r2SCAN run on MoFe3Al6Si2 (space group P4/nmm), (110) surface finished: electron work function = 4.5 eV
r2SCAN run on orthorhombic HfMn2B4 (space group Immm), (015) surface finished: electron work function = 4.3 eV
r2SCAN run on MnCo5Al6 (space group Cmmm), (110) surface finished: electron work function = 4.2 eV
r2SCAN run on rhombohedral Th2Mn3Al (space group R-3m), (01-15) surface finished: electron work function = 3.4 eV
r2SCAN run on orthorhombic Hf2Ta2HgSi (space group F222), (101) surface finished: electron work function = 4.1 eV
r2SCAN run on monoclinic Ti2BC (space group C2/m), (20-1) surface finished: electron work function = 3.7 eV
r2SCAN run on tetragonal Mn4Ir2Zn2C (space group P4/mmm), (112) surface finished: electron work function = 4.7 eV
r2SCAN run on tetragonal LuTaOs4Sn2 (space group P4/mmm), (113) surface finished: electron work function = 4.2 eV
r2SCAN run on Cr3BC (space group Cmcm), (130) surface finished: electron work function = 5.0 eV
r2SCAN run on cubic ordered Zr0.5Ti0.5Mn (space group Fm-3m), (110) surface finished: electron work function = 4.0 eV
r2SCAN run on Mn2PdGa8 (space group P4/mmm), (100) surface finished: electron work function = 3.8 eV
r2SCAN run on tetragonal YFe2Ge2 (space group I4/mmm), (001) surface finished: electron work function = 3.0 eV
r2SCAN run on Ta3P (space group P42/n), (120) surface finished: electron work function = 4.0 eV
r2SCAN run on orthorhombic WCoBe (space group Imma), (013) surface finished: electron work function = 4.6 eV
r²SCAN+rVV10 run on tetragonal Sc4As3 (space group P4/nmm), (001) surface finished: electron work function = 4.0 eV
r2SCAN run on V3SnSb2 (space group P21/m), (11-2) surface finished: electron work function = 4.5 eV
r2SCAN run on orthorhombic CoPd5Sb3 (space group Amm2), (010) surface, spin-paired calculation finished: electron work function = 4.7 eV
r2SCAN run on orthorhombic FeNiGe (space group Cmcm), (001) surface finished: electron work function = 4.1 eV
r2SCAN run on ZrMoN2 (space group P63/mmc), (10-13) surface finished: electron work function = 3.2 eV
PBEsol run on rhombohedral V2Mn2C3 (space group R-3m), (10-17) surface finished: electron work function = 4.5 eV
r2SCAN run on cubic Fe3GeH (space group Pm-3m), (111) surface finished: electron work function = 4.6 eV
r2SCAN run on LiSr6Ca4Cr6O26 (space group P-3), (0001) surface finished: electron work function = 3.6 eV
r2SCAN run on orthorhombic Ru5PdGa6 (space group Immm), (123) surface finished: electron work function = 4.7 eV
r2SCAN run on monoclinic Zr4PtSi4 (space group P2_1/c), (102) surface finished: electron work function = 4.0 eV